DFT results

compound & space group & method & shear modulus G [GPa] & E [GPa] & Poisson's ratio & theoretical density [g/cm^3] & bulk modulus −V(∂P/∂V) [GPa] & universal anisotropy index A^U & expt. \\
\hline
Ti$_5$ZnAl$_3$ & P6$_3$/mcm & r2SCAN & 84.6 & 204 & 0.21 & 4.40 & 117 & 0.16 & - \\
Ti2Ni2AlBi & I-42d & r2SCAN & 73.6 & 185 & 0.26 & 7.37 & 128 & 0.01 & - \\
ScWN$_3$ & P2$_1$/m & r2SCAN & 55.8 & 141 & 0.27 & 6.65 & 86.9 & 2.6 & - \\
Sr2Rh2Al & Immm & r2SCAN & 27.2 & 70.8 & 0.30 & 5.87 & 58.0 & 0.37 & - \\
BaPdInSn & R3m & r2SCAN & 21.1 & 55.5 & 0.31 & 6.71 & 48.3 & 0.26 & - \\
CaPtF$_6$ & P$\bar{3}$1c & r2SCAN & 13.2 & 33.3 & 0.26 & 5.00 & 21.8 & 3.5 & CaPtF6 (LiSbF6 type, R-3): density = 4.86 g/cm³ (powder) \\
MnFeP$_4$O$_{12}$ & C2/c & r²SCAN+U & 32.4 & 82.8 & 0.28 & 3.18 & 60.0 & 1.1 & - \\
Suzuki-type Na$_6$CdCl$_8$ & - & r2SCAN & 14.2 & 35.3 & 0.24 & 2.51 & 23.0 & 0.23 & - \\
Zr3Ga7 & C2/m & r2SCAN & 62.0 & 156 & 0.26 & 7.24 & 106 & 0.24 & - \\
La$_3$MnPd$_{12}$ & P4/mmm & r2SCAN & 42.3 & 114 & 0.35 & 10.3 & 125 & 0.19 & - \\
(C$_2$H$_{10}$N$_2$)(C$_4$H$_2$O$_4$) & P$\bar{1}$ & r²SCAN+rVV10 & 8.2 & 22.5 & 0.37 & 1.54 & 24.3 & 8.1 & - \\
zeta′-Ag$_2$Ga & - & r2SCAN & 27.7 & 76.0 & 0.37 & 9.42 & 97.4 & 0.38 & - \\
Sc11Nb3O24 & P1 & r2SCAN & 77.5 & 204 & 0.31 & 4.47 & 182 & 0.87 & - \\
Mg(ClO3)2·2H2O & P21/c & r²SCAN+rVV10 & 15.1 & 37.9 & 0.25 & 2.35 & 24.1 & 1.0 & - \\
Bi6GeSe10 & R-3m & r²SCAN+rVV10 & 21.9 & 54.6 & 0.24 & 7.33 & 32.7 & 1.5 & - \\
Sr$_2$Ni$_3$PdGe$_4$ & P$\bar{4}$m2 & r2SCAN & 43.3 & 113 & 0.30 & 6.97 & 93.4 & 0.59 & - \\